Computed values

| crystal | symmetry | theory | average distance from Al to its 11 nearest neighbors [angstrom] | average distance from Cd to its 11 nearest neighbors [angstrom] |
|---|---|---|---|---|
| AlCd11Fe2 | Cm | r2SCAN | 3.040 | 3.059 |